Simulation summary

When Ag$_{3}$BaSb$_{2}$ [P$\bar{3}$m1] is calculated with r²SCAN+rVV10, the calculated band gap with SOC is 0.00 eV.